DFT results

| crystal | case | method | remark | Bader charge of the N atom in charge state +5 [e] |
|---|---|---|---|---|
| B-Ta2O5 | N(i) | r2SCAN meta-GGA | this charge state isn't settled | 0.93 |